Crystal, Space group, Case, Functional, Result
Al, Im-3m, at 5 GPa, SCAN, mean density of states in a window of roughly ±0.2 eV centred on EF 0.401 states/eV per atom; Fermi velocity averaged over the Fermi surface 16.38 10⁵ m/s
CTe2, Cmce, -, r2SCAN+D3(BJ), volume 34 A^3/atom
HgSrF4, Cmcm, -, PBEsol, volume 18 A^3/atom
Ru2GdKO6, P4/mmm, -, LAK, calculated energy gap 0.0 eV